Q: What does r2SCAN meta-GGA give for Hf3ZrO8 (No. 111)?
A: The B_0 is 197 GPa.

Task: estimate the r2SCAN meta-GGA result for CrMnSi4 (No. 180).
Answer: G 149 GPa and Young's modulus 357 GPa

Q: What does Boltzmann equation in r²SCAN give for Li2ScMgSnSb (No. 160)?
A: The wave-like tunneling fraction of the lattice thermal conductivity at room temperature from the Boltzmann transport equation with r2SCAN is 8.86 % and the mean relative spectral width of the phonon modes at room temperature from Boltzmann transport theory at the r²SCAN level is 7.85 %.

Q: What does r2SCAN meta-GGA give for Rh2Ge (Fm-3m)?
A: The net spin moment is 0.00 Bohr magnetons per atom.

Q: What does HSE06 hybrid DFT give for TlLaTeSe (No. 216)?
A: The calculated band gap is 1.88 eV.

Task: estimate the r²SCAN+rVV10 result for the (114) face of ZnBe3Se4 (No. 115).
Answer: surface energy per unit area 0.64 J/m²

Q: What does r2SCAN meta-GGA give for W2FeB2 (P4/mbm)?
A: The G is 199 GPa and the Young's modulus is 495 GPa.

Q: What does r2SCAN meta-GGA give for Li2TiS3 (No. 70) (remark: without LO-TO splitting)?
A: The maximum zone-center phonon frequency (no LO-TO splitting) is 387 cm⁻¹.

Q: What does r2SCAN meta-GGA give for the (010) face of Nd3WCr2B12 (No. 65)?
A: The work function φ is 2.71 eV.

Task: estimate the r2SCAN meta-GGA result for Zr2CN (P4/mmm).
Answer: transport spin polarisation P_t (negative for minority spin) 0.00 %, smallest unscreened plasma frequency for any polarisation direction 6.02 eV, maximum plasma frequency over all directions 6.44 eV, ρλ product 11.5 10⁻¹⁶ Ω m², best-axis resistivity scaling figure of merit ρ_0 × λ 10.9 10⁻¹⁶ Ω m² and ρλ figure of merit along the least favorable axis 11.9 10⁻¹⁶ Ω m²

Q: What does r²SCAN+rVV10 give for BaCu2SiTe4 (P3121)?
A: The ρ_calc is 5.65 g/cm³, the energy above the convex hull of competing phases is 24 meV/atom and the crystal binding energy relative to isolated atoms is 3.76 eV per atom.

Task: estimate the r2SCAN meta-GGA result for Ba6IrSb (No. 146).
Answer: ρ_calc 4.11 g/cm³, energy above the convex hull of competing phases 115 meV/atom, crystal binding energy relative to isolated atoms 3.18 eV per atom and DOS(E_F) 0.56 per eV per atom

Q: What does GGA-PBEsol give for the (311) face of Y4ZrRuRhN (No. 5)?
A: The surface energy per unit area is 1.45 J/m².

Task: estimate the r²SCAN+rVV10 result for Cs2Zn3SnTe6 (No. 15) (temperature: 300).
Answer: c-axis phonon thermal conductivity κ_ph at room temperature (Boltzmann transport equation, r²SCAN meta-GGA) 0.31 W m⁻¹ K⁻¹

Task: estimate the r2SCAN meta-GGA result for HfTa2Sb (Cmcm) (no spin).
Answer: E_form -0.32 eV per atom

Q: What does GGA-PBEsol give for molybdenum borocarbide (No. 63)?
A: The B_0 is 339 GPa.